compound, symmetry, system, functional, remark, result, measured
Ag₂In₂S₃Se, C2, "Ni_In center, optimal growth conditions for forming the defect", r2SCAN+rVV10 with HSE06 band edges, -, charge-state +2 formation energy (EF at the VB maximum) 1.74 eV; charge-state +1 formation energy (EF at the VB maximum) 1.17 eV; charge-state 0 formation energy (EF at the VB maximum) 0.96 eV; charge-state -1 formation energy (EF at the VB maximum) 1.78 eV; charge-state -2 formation energy (EF at the VB maximum) 3.86 eV, -
Zn4B6O13, I-43m, "(110) surface, ending in half a plane of B over 2 O, from the bulk band edges", HSE, -, electron affinity 3.3 eV, -
hcp Ag, -, "(0001) surface plane, top layer Ag, then Ag", r²SCAN, -, E_surf 0.9 J/m², Ag (Fm-3m): mean surface energy = 1.14 J/m² (crystal-vapor)
YCu6O8, Fm-3m, dilute Ca solute, r²SCAN, it replaces Y, solution energy E_sol at solute saturation 0.65 eV; volume difference relative to the pure host -4.3 Å³ per solute atom, -
Ag₃Br₈Sb, R3̄m, -, r2SCAN+rVV10, -, μ_0M_s 0.052 T; spin polarization ratio at the Fermi level -56 %, -
C₁₇H₁₅N₃O₄S, P1̄, "F_O center, Wyckoff position 2i (0.48, 0.56, 0.74)", HSE, -, donor level (+/0) above Ev 0.34 eV; donor level (+/0) below Ec 2.59 eV; acceptor level (0/−) above Ev 2.65 eV; acceptor level (0/−) below Ec 0.29 eV, -
ErPtSb, F-43m, "(311) surface, ending in Er over Sb, from the bulk band edges", HSE, 4f levels left out, electron affinity 2.3 eV, -
mercury zinc selenide HgZn₃Se₄, Pmn2₁, "(010) surface plane, top layer HgZnSe, then Se, from the bulk band edges", r2SCAN+rVV10, -, valence band maximum below the vacuum level 5.8 eV, -
Si-I, -, nearest-neighbor Oᵢ–Oᵢ pair, HSE, -, M_tot (q = 0) 0 Bohr magnetons, -
cotunnite HfO₂, -, "Va_Hf center, optimal growth conditions for forming the defect", r2SCAN with HSE06 band edges, -, charge-state +2 formation energy (EF at the VB maximum) 5.29 eV; charge-state 0 formation energy (EF at the VB maximum) 6.66 eV; charge-state -2 formation energy (EF at the VB maximum) 8.64 eV; charge-state -3 formation energy (EF at the VB maximum) 10.37 eV; charge-state -4 formation energy (EF at the VB maximum) 12.46 eV, -
magnesium zinc arsenide Mg₂ZnAs₂, P3m1, "(101̄0) surface plane, top layer half a plane of Mg, then ZnAs, from the bulk band edges", HSE, -, valence band maximum below the vacuum level 4.2 eV, -
zirconium platinum gallium antimonide Zr₂Pt₂GaSb, I4̄2d, "Hᵢ center, optimal growth conditions for forming the defect", r2SCAN with HSE06 band edges, -, defect formation energy E^f for a mid-gap Fermi level 1.34 eV, -